Simulation summary

Q: What does r2SCAN shifted to the HSE06 gap give for Sr2Cu(SeO3)2Cl2 (space group No. 14)?
A: The n(589 nm, E ⊥ ab) is 1.79, the n (E ∥ b, λ = 589 nm) is 1.84 and the real part of the refractive index for E ∥ a at 589 nm is 1.90.

Task: estimate the r²SCAN result for CoPaNpS4 (space group No. 2).
Answer: hole mass 15° off the bc-plane normal 0.66 m0, effective hole mass along a direction tilted 8° from the c axis 1.4 m0 and effective hole mass at 5 degrees from the direction perpendicular to the a–c plane 3.6 m0

Q: What does r²SCAN give for Cu2InS3 (space group Fdd2)?
A: The electronic density of states at the Fermi level N(EF) is 0.45 per eV per atom.

Q: What does r2SCAN+rVV10 give for orthorhombic Sb2Se3?
A: The 5s orbital population per Sb atom (occupied states) is 1.9, the centroid of the occupied Sb 5s PDOS (E_VBM = 0) is -8.33 eV, the 5p orbital population per Sb atom (occupied states) is 2.5, the 4p orbital population per Se atom (occupied states) is 4.5 and the centroid of the occupied Se 4p PDOS (E_VBM = 0) is -2.49 eV.

Task: estimate the r2SCAN+U shifted to the HSE06 gap result for Ca2MnNb2O8 (space group C2/c).
Answer: direct absorption edge (α = 1 μm⁻¹) 3.91 eV, calculated offset of the absorption onset above the band gap 0.07 eV, direct absorption edge (α = 10 μm⁻¹) 3.98 eV, α_direct at λ = 589 nm 0.00 per μm and maximum theoretical PV efficiency for a 0.5-micrometer-thick absorber (direct absorption only) 0.1 %

Q: What does r²SCAN give for Ba3Mo2O6N2 (space group No. 166)?
A: The molybdenum electric field gradient (Vzz) is -2.58 ×10²¹ V/m², the ηQ(Mo) is 0.00, the abs(CQ) for Mo is 1.37 MHz, the max. NQR freq. (Mo) is 0.412 MHz, the oxygen electric field gradient (Vzz) is -4.21 ×10²¹ V/m² and the ηQ(O) is 0.00.

Q: What does r²SCAN give for Sc4MnRu3 (space group No. 139)?
A: The G-modulus is 57.9 GPa, the Young modulus is 151 GPa, the negative ratio of transverse to axial strain is 0.30, the density is 6.62 g cm⁻³, the bulk modulus −V(∂P/∂V) is 127 GPa and the universal anisotropy factor AU is 0.11.

Q: What does r2SCAN shifted to the HSE06 gap give for Ba2AgSbO6 (space group I4/m)?
A: The calculated offset of the absorption onset above the band gap is 0.18 eV, the direct absorption edge (α = 10 μm⁻¹) is 2.11 eV, the α_direct at λ = 589 nm is 8.9 per μm and the maximum theoretical PV efficiency for a 0.5-micrometer-thick absorber (direct absorption only) is 19.4 %.

Q: What does r2SCAN+rVV10 give for In2BiSb (space group No. 115)?
A: The Im ε_inter at ħω = 0.5 eV is 4.5, the Im ε_inter at ħω = 0.75 eV is 5.0, the Im ε_inter at ħω = 1 eV is 6.7, the Im ε_inter at ħω = 1.25 eV is 15, the Im ε_inter at ħω = 1.5 eV is 20 and the Im ε_inter at ħω = 2 eV is 13.

Q: What does r2SCAN+rVV10 give for C4H6F4Li2N2O11S4 (space group P-1)?
A: The average Bader charge of F is -0.72 e.

Q: What does r2SCAN+rVV10 give for C4H10K2O12P4Zn2 (space group No. 2)?
A: The 3p orbital population per K atom (occupied states) is 6.0, the centroid of the occupied K 3p PDOS (E_VBM = 0) is -10.88 eV, the 3d orbital population per Zn atom (occupied states) is 9.9, the centroid of the occupied Zn 3d PDOS (E_VBM = 0) is -3.73 eV, the 1s orbital population per H atom (occupied states) is 0.6 and the centroid of the occupied H 1s PDOS (E_VBM = 0) is -4.91 eV.

Task: estimate the r2SCAN+rVV10 result for Pt3AuBi8 (space group No. 148).
Answer: DOS at EF with SOC 0.37 per eV per atom